Calculated properties

silicon (100) (clean p(2×2) buckled-dimer starting surface, added fluorine coverage 13.5 nm⁻²), one impact of a neutral 25 eV Ne atom, θ = 0°, aim point 0.1 Å from the topmost Si atom, impact parameters 1.30 Å to F at 0.8 Å above the top and 1.50 Å to F at 0.6 Å above the top, T = 0 K, at peak force on the projectile | r2SCAN (remark: not checked against measurements; one trajectory, not a mean) | relative potential energy (reference: substrate at rest, projectile far from the surface): 15.31 eV
bare (100)-oriented TiN surface, one impact of a neutral 5 eV F atom, incident along the normal, aimed at a point 0.1 Å from the highest Ti atom, on a line that passes 0.10 Å from Ti 0.2 Å below the top and 0.10 Å from N 2.2 Å below the top, slab at 0 K, at the moment of the greatest force on the projectile | PBEsol on r2SCAN geometries (remark: not checked against measurements; one trajectory, not a mean) | relative potential energy (reference: substrate at rest, projectile far from the surface): 3.46 eV
SiO2 (amorphous, 1.4 free OH/nm²), one impact of a neutral 25 eV Ne atom, incident along the normal, aimed at a point 0.1 Å from the highest Si atom, on a line that passes 1.28 Å from O at the top and 1.96 Å from H 0.1 Å above the top, slab at 0 K, at the moment of the greatest force on the projectile | PBEsol on r2SCAN geometries (remark: not checked against measurements; one trajectory, not a mean; a learned potential made the glass) | relative potential energy (reference: substrate at rest, projectile far from the surface): 12.94 eV
hydroxylated monoclinic HfO2(001), with 7.6 bridging OH per nm², after adding 7.6 HF per nm², one impact of a neutral 25 eV Ar atom, incident along the normal, aimed at a point 0.1 Å from the highest Hf atom, on a line that passes 0.70 Å from F at the top and 1.99 Å from H at the top, slab at 0 K, at the moment of the greatest force on the projectile | r2SCAN (remark: not checked against measurements; one trajectory, not a mean) | relative potential energy (reference: substrate at rest, projectile far from the surface): 7.50 eV
bare Ru(0001), one impact of a neutral 75 eV Ar atom, incident along the normal, aimed at a point 0.1 Å from the middle of the widest gap between the top atoms, on a line that passes 1.46 Å from Ru at the top and 1.58 Å from Ru at the top, slab at 0 K, at the moment of the greatest force on the projectile | RPBE on r2SCAN geometries (remark: not checked against measurements; one trajectory, not a mean) | relative potential energy (reference: substrate at rest, projectile far from the surface): 46.54 eV
GaN(0001), with three Cl for every four top Ga atoms, one impact of a neutral 15 eV Ar atom, incident along the normal, on a line that passes 1.42 Å from Cl 1.8 Å above the top and 0.16 Å from Ga 0.1 Å below the top, slab at 0 K, at the moment of the greatest force on the projectile | PBEsol on r2SCAN geometries (remark: not checked against measurements; one trajectory, not a mean) | relative potential energy (reference: substrate at rest, projectile far from the surface): 4.40 eV
bare W(110), one impact of a neutral 75 eV Ar atom, incident along the normal, aimed at a point 0.1 Å from the highest W atom, on a line that passes 0.10 Å from W at the top and 1.48 Å from W 2.1 Å below the top, slab at 0 K, at the moment of the greatest force on the projectile | r2SCAN (remark: not checked against measurements; one trajectory, not a mean) | relative potential energy (reference: substrate at rest, projectile far from the surface): 62.87 eV
reconstructed F-terminated a-Al2O3 surface, one impact of a neutral 5 eV H atom, normal incidence, impact parameter 1.32 Å to F (0.7 Å above the top) and 1.45 Å to Al (0.5 Å below the top), slab at 0 K, at the instant of peak force on the projectile | RPBE on r2SCAN geometries (remark: not checked against measurements; one trajectory, not a mean; a learned potential made the glass) | relative potential energy (reference: substrate at rest, projectile far from the surface): 2.63 eV
bare (100)-oriented MgO surface, one impact of a neutral 15 eV Ar atom, normal-incidence trajectory aimed 0.1 Å off the highest atom (O), 0.09 Å from O at the top and 0.10 Å from Mg at depth 2.1 Å below the top, slab at 0 K, at the moment the force on the projectile is greatest | PBEsol on r2SCAN geometries (remark: not checked against measurements; one trajectory, not a mean) | relative potential energy (reference: substrate at rest, projectile far from the surface): 5.75 eV
single-layer WSe2, one impact of a neutral 35 eV Ar atom, incidence angle 0° from the normal, aiming point displaced 0.1 Å from the centre of the widest gap between the outermost atoms, closest approach of the incident line 1.81 Å to one topmost Se and 1.94 Å to another, substrate temperature 0 K, at the moment of largest force on the projectile | PBEsol on r2SCAN geometries (remark: not checked against measurements; one trajectory, not a mean) | relative potential energy (reference: substrate at rest, projectile far from the surface): 11.66 eV
single-layer WS2, one impact of a neutral 15 eV Ar atom, incident along the normal, aimed at a point 0.1 Å from the highest W atom, on a line that passes 1.77 Å from S at the top and 1.80 Å from S at the top, slab at 0 K, at the moment of the greatest force on the projectile | r2SCAN (remark: not checked against measurements; one trajectory, not a mean) | relative potential energy (reference: substrate at rest, projectile far from the surface): 9.35 eV
reconstructed β-Si3N4(0001) surface, free of adsorbates, one impact of a neutral 5 eV Cl atom, normal incidence, impact line 1.78 Å from a N atom 0.8 Å below the top and 0.46 Å from a Si atom 1.9 Å below the top, slab at 0 K, at peak force on the projectile | RPBE on r2SCAN geometries (remark: not checked against measurements; one trajectory, not a mean) | relative potential energy (reference: substrate at rest, projectile far from the surface): 3.47 eV
clean Ge(100)-p(2×2) with buckled dimers, one impact of a neutral 50 eV Ar atom, at normal incidence, aiming point 0.1 Å from the highest Ge atom, line of incidence 0.10 Å from surface Ge and 1.87 Å from Ge at a depth of 1.6 Å, substrate at 0 K, when the force on the projectile peaks | r2SCAN (remark: not checked against measurements; one trajectory, not a mean) | relative potential energy (reference: substrate at rest, projectile far from the surface): 31.29 eV